{"formula": "baddeleyite (zirconium dioxide)", "case": "H interstitial migration, path: the lowest for long-range travel within one plane, charge +1", "xc": "r2SCAN", "remark": "a rival form or path lies close; not checked against measurements", "lowest eigenvalue of the saddle-point elastic dipole tensor relative to the orientation-averaged ground state (positive for lattice expansion) [eV]": -3.9, "intermediate principal component of the activation elastic dipole, saddle point minus orientation-averaged ground state (positive if it expands the crystal) [eV]": 1.9, "largest principal value of the saddle-point elastic dipole tensor relative to the orientationally averaged ground-state dipole tensor (positive for lattice expansion) [eV]": 6.6}
{"formula": "cubic yttria", "sg": "No. 206", "case": "H interstitial migration, path: the lowest for long-range travel, charge +1", "xc": "HSE06", "remark": "not checked against measurements", "lowest eigenvalue of the saddle-point elastic dipole tensor relative to the orientation-averaged ground state (positive for lattice expansion) [eV]": -4.1, "intermediate principal component of the activation elastic dipole, saddle point minus orientation-averaged ground state (positive if it expands the crystal) [eV]": -0.5, "largest principal value of the saddle-point elastic dipole tensor relative to the orientationally averaged ground-state dipole tensor (positive for lattice expansion) [eV]": 6.5}
{"formula": "anatase titania", "case": "Mn interstitial migration, path: the lowest for long-range travel, charge +3", "xc": "r2SCAN", "remark": "the supercell may bias an open shell's anisotropy; not checked against measurements", "lowest eigenvalue of the saddle-point elastic dipole tensor relative to the orientation-averaged ground state (positive for lattice expansion) [eV]": -6.3, "intermediate principal component of the activation elastic dipole, saddle point minus orientation-averaged ground state (positive if it expands the crystal) [eV]": 3.1, "largest principal value of the saddle-point elastic dipole tensor relative to the orientationally averaged ground-state dipole tensor (positive for lattice expansion) [eV]": 5.5}
{"formula": "fluorite-type CoSi2", "sg": "Fm-3m", "case": "Mg migration by the vacancy mechanism, path: the lowest for long-range travel, on Co's site, paired with a vacancy of Co", "xc": "PBEsol", "remark": "not checked against measurements", "lowest eigenvalue of the saddle-point elastic dipole tensor relative to the orientation-averaged ground state (positive for lattice expansion) [eV]": 0.0, "intermediate principal component of the activation elastic dipole, saddle point minus orientation-averaged ground state (positive if it expands the crystal) [eV]": 6.1, "largest principal value of the saddle-point elastic dipole tensor relative to the orientationally averaged ground-state dipole tensor (positive for lattice expansion) [eV]": 8.7}